Simulation summary

| Formula | Symmetry | Case | Theory | Result | lab value |
|---|---|---|---|---|---|
| ordered HgTe0.75Se0.25 | P-43m, cubic | Sb at the Te position, dopant: Sb, 8.33% | r²SCAN | a 6.475 Å; mean distance between the dopant and its 4 nearest neighbours 2.721 Å; ΔV_atom/V_atom -0.434 % | - |
| PdSb2 | C2/c, monoclinic | - | PBEsol | a 7.260 Å; length of lattice vector b 6.769 Å; cell length c 6.772 Å; ρ 7.883 g/cm^3; average nearest-neighbor distance 2.592 Å; lattice parameter β (conventional cell) 117.6 deg | PdSb2 (pyrite, Pa-3): density 8.625 g/cm³ (298 K) |